DFT results

Calculations on the reaction O-SiH3* + glycol → O-SiH2(OCH2CH2OH)* + H2 (co-reactant's ligand exchange; following O-H* + SiH3(NiPr2) → O-SiH3* + HNiPr2; the grafted Si is bonded to one O of the surface) on hydroxylated α-cristobalite SiO$_{2}$(101) (single silanols, 4.9 OH/nm²) (in-plane supercell area of 1.63 nm²) with HSE06-D3(BJ)//r2SCAN+rVV10 yield a vacuum-aligned lowest empty level of the slab after reaction and purge of any gaseous product of -0.79 eV. With r2SCAN+rVV10, we obtain for the etch step (*Ge)GeH2Cl + H2O(g) → *GeH + GeH2Cl(OH)(g) (H2O breaking the last Ge-Ge back bond) on Ge(111), with one H on each top Ge atom (1.25 nm² cell) (remark: its k-points omit Γ, so the gap may be too wide) a lowest unoccupied eigenvalue of the reacted slab, referenced to the vacuum level, with no gas-phase products present of -3.20 eV. With HSE06-D3(BJ)//r2SCAN+rVV10, we obtain for the reaction N-H* + BF3 → N-BF2* + HF (first ligand exchange) on β-Si$_{3}$N$_{4}$(0001) (NH$_{2}$: 6.0/nm², NH: 6.0/nm²) (in-plane supercell area of 1.50 nm²) a vacuum-aligned lowest empty level of the slab after reaction and purge of any gaseous product of -0.88 eV. With r2SCAN+rVV10, we obtain for the reaction Si-H* + Zr(NMe2)4 → Si-Zr(NMe2)3* + HNMe2 (ligand exchange on a hydrogen-ended surface) on H-terminated Si(111) (one H per surface Si atom) (in-plane supercell area of 1.15 nm²) (remark: its k-points omit Γ, so the gap may be too wide) a vacuum-aligned lowest empty level of the slab after reaction and purge of any gaseous product of -2.55 eV. Calculations on the reaction O-H* + Al(OMe)3 → O-Al(OMe)2* + MeOH (first ligand exchange) on hydroxylated α-Al2O3(0001), with 15.3 bridging OH per nm² (1.37 nm² cell) with HSE06-D3(BJ)//r2SCAN+rVV10 yield a vacuum-aligned lowest empty level of the slab after reaction and purge of any gaseous product of -0.91 eV.